Simulation summary

Task: estimate the r2SCAN+rVV10//rev-vdW-DF2 result for Rh(CH$_2$CHCH) on the (100) surface of rhodium (remark: the same calculation in rev-vdW-DF2 missed its lab check).
Answer: formation energy referenced to solid Rh and gas-phase CH$_4$ and H$_2$ 2.99 eV

Task: estimate the RPBE//rev-vdW-DF2 result for Ni(CO)3 adsorbed on Si-terminated NiSi2(111) precovered with 15.6 Ni per nm² (1.15 nm² cell) (remark: the same calculation in rev-vdW-DF2 missed its lab check on clean surfaces).
Answer: formation energy w.r.t. Ni(s) + CH$_4$(g) + H$_2$O(g) + H$_2$(g) 4.30 eV

Task: estimate the rev-vdW-DF2 result for HfCp2Cl adsorbed on Hf/N-terminated HfN(100) (remark: this method missed its lab check).
Answer: formation energy w.r.t. Hf(s) + CH$_4$(g) + HCl(g) + H$_2$(g) 6.39 eV

Q: What does RPBE//rev-vdW-DF2 give for Al(C2H5)(dmap) adsorbed on Al/Cu-terminated η2-CuAl(001) (axes b < c < a) (dmap: 1-dimethylamino-2-propoxide) (remark: the same calculation in rev-vdW-DF2 missed its lab check)?
A: The reaction energy of formation from solid aluminum and the gases CH$_4$, H$_2$O, NH$_3$ and H$_2$ is 5.76 eV.

Task: estimate the r2SCAN+rVV10//rev-vdW-DF2 result for cyclo[C(CH3)CH2CH2CHCH] adsorbed on Ir(100) (remark: the same calculation in rev-vdW-DF2 missed its lab check).
Answer: formation energy with CH$_4$(g) and H$_2$(g) as reference states 3.99 eV

Q: What does optB88-vdW//rev-vdW-DF2 give for surface-bound AlI$_2$ on aluminum-terminated NiAl(100) (remark: the same calculation in rev-vdW-DF2 missed its lab check; an adsorbate has partly split; some starts fell apart, so it may be short-lived)?
A: The formation energy referenced to solid Al and gas-phase HI and H$_2$ is -4.15 eV.

Task: estimate the r²SCAN result for a vacant O site near the interface of the Al$_2$O$_3$/SiO$_2$ stack on the (001) face of Si (2.6 Å into the amorphous SiO2 from interface 4, the lower (001) face of Si against SiO2, at a site bonded to 2 Si, Fermi level at the VBM of Si, against O2 molecules) (remark: one site in one model; not checked against measurements).
Answer: formation energy of the 0 charge state 5.67 eV

Task: estimate the rev-vdW-DF2 result for CHOH adsorbed on a Ru(0001) slab already carrying 1.3 chd per nm² (1.59 nm² cell, chd: 1,3-cyclohexadiene) (remark: this method missed its lab check on clean surfaces; an adsorbed state may be short-lived; the search may have missed a lower arrangement of the layer).
Answer: ΔE$_f$ (vs. CH$_4$(g), H$_2$O(g), H$_2$(g)) 1.16 eV

Task: estimate the r²SCAN result for Cl interstitial in an amorphous In-Ga mixed oxide (In:Ga = 1:2 by moles of metal) (at a site where it rests at charge -1 as a chloride ion, with Cl bonded to Ga at 2.18 Å, Fermi level at the conduction band minimum, against ½Cl2) (remark: a learned potential made the glass; not checked against measurements; one site in one model; includes a lasting rearrangement of the glass).
Answer: energy required to form the defect in charge state -1 -0.79 eV

Q: What does HISS give for F interstitial in an amorphous Ga-Zn mixed oxide (Ga:Zn = 5:1 by moles of metal) (site where it relaxes to a fluoride ion in the -1 charge state, F coordinated to Ga (1.96 Å) and Zn (2.23 Å), Fermi level at the CBM, relative to ½F$_2$) (remark: a learned potential made the glass; not checked against measurements; one site in one model)?
A: The energy required to form the defect in charge state -1 is -4.27 eV.

Q: What does RPBE//rev-vdW-DF2 give for Al(Me-amd)(CH3) adsorbed on Al/Cu-terminated θ-CuAl2(101) (Me-amd: N,N'-dimethylacetamidinate) (remark: the same calculation in rev-vdW-DF2 missed its lab check)?
A: The formation energy w.r.t. Al(s) + CH$_4$(g) + NH$_3$(g) + H$_2$(g) is 4.91 eV.

Task: estimate the HISS result for the arsenic vacancy near the interface between Al$_2$O$_3$ and In-terminated InAs(001) (8.2 Å into the InAs from interface 2, the lower cation-terminated (001) face of InAs against Al2O3, at a site bonded to 4 In, Fermi level at the VBM of InAs, against grey As) (remark: one site in one model; a charge may be bound only by the small cell; not checked against measurements).
Answer: formation energy of the -2 charge state 5.55 eV

Q: What does RPBE//rev-vdW-DF2 give for Al(CH3) adsorbed on Al-terminated γ-TiAl(110) precovered with 15.3 Al per nm² (slab cell with a surface area of 1.37 nm²) (remark: the same calculation in rev-vdW-DF2 missed its lab check on clean surfaces)?
A: The formation energy referenced to solid Al and gas-phase CH$_4$ and H$_2$ is 0.05 eV and the adsorption energy relative to that on the clean surface (positive = destabilized) is 0.09 eV.

Q: What does HSE06 give for interstitial O near the interface of Al2SiO5 on GaN(0001) (5.4 Å into the GaN from interface 2, the N face, (000-1), of GaN against Al2SiO5, bonded to 4 Ga at charge +2, bonded to 3 Ga at charge -2, Fermi level at the VBM of GaN, against O2 molecules) (remark: one site in one model; not checked against measurements)?
A: The formation energy of the 0 charge state is 1.83 eV, the formation energy of the -1 charge state is 5.42 eV and the formation energy of the -2 charge state is 7.56 eV.

Task: estimate the r2SCAN+rVV10//rev-vdW-DF2 result for SiH$_3$SiH$_2$ adsorbed on the Si/Ti-terminated Ti$_5$Si$_3$(0001) surface (remark: the same calculation in rev-vdW-DF2 missed its lab check; run without spin, with rev-vdW-DF2's change with spin added; the program warned about an electronic state).
Answer: formation energy with SiH$_4$(g) and H$_2$(g) as reference states -2.59 eV

Task: estimate the HISS result for O interstitial near the SiO$_2$–Si(111) interface (6.2 Å into amorphous SiO$_2$ from interface 1, bonded to 2 Si at charge 0 and to 2 Si at charge -2, E$_F$ at the Si VBM, O$_2$ molecule reference) (remark: one site in one model; the defect moves or rebonds away from this site; not checked against measurements).
Answer: formation energy of the 0 charge state 1.67 eV

Q: What does r²SCAN give for H_i defect in amorphous In-Ga-Sn oxide, cation ratio In:Ga:Sn = 4:1:1 (site-averaged, E$_F$ at the CBM, relative to ½H$_2$) (remark: a learned potential made the glass; not checked against measurements; some of its traps are shallow in r2SCAN, and may ionise in a larger cell)?
A: The energy required to form the defect in charge state -1 is 1.00 eV.